First-principles data

A pair made of a gallium vacancy defect and silicon at the gallium position (Vac_Ga–Si_Ga) in GaN (charge +1, spin 3/2, about C1 symmetry, nucleus: Ga with 4 N at 1.93 to 1.94 Å, 3.89 Å from the atom with the most spin, mean of 2 alike) was studied in DFT-HSE06 (remark: a state with opposed spins is lower; the ground state is unsure; the isotropic part lacks core polarization), where its smallest-magnitude principal value of the ⁶⁹Ga hyperfine tensor equals -34.6 MHz, its middle principal value of A(⁶⁹Ga) by magnitude equals -34.8 MHz and its ⁶⁹Ga A-tensor eigenvalue of largest magnitude equals -35.8 MHz. Within DFT-HSE06, tungsten at the gallium position (W_Ga) in β-Ga2O3 (charge +2, spin 1/2, on the Ga site with 6 O at a mean 2.00 Å, about Cs symmetry, nucleus: Ga with 6 O at 1.90 to 2.12 Å, 3.14 Å from the atom with the most spin, mean of 2 alike) (remark: the isotropic part lacks core polarization) is found to have a smallest-magnitude principal value of the ⁶⁹Ga hyperfine tensor of 188 MHz, a middle principal value of A(⁶⁹Ga) by magnitude of 188 MHz and a ⁶⁹Ga A-tensor eigenvalue of largest magnitude of 200 MHz. A pair made of nitrogen at the oxygen position and aluminum at the gallium position (N_O–Al_Ga) in monoclinic InGaZnO4 (P2/m) (Ga and Zn ordered in rows, charge +2, spin 1/2, on the O site with 2 Ga and 2 Zn at a mean 1.99 Å, about Cs symmetry, nucleus: Ga with 5 O at 1.87 to 2.17 Å, 4.23 Å from the atom with the most spin, mean of 2 alike) was studied in DFT-HSE06 (remark: the isotropic part lacks core polarization), where its smallest-magnitude principal value of the ⁶⁹Ga hyperfine tensor equals -1.91 MHz, its middle principal value of A(⁶⁹Ga) by magnitude equals -2.46 MHz and its ⁶⁹Ga A-tensor eigenvalue of largest magnitude equals -2.56 MHz.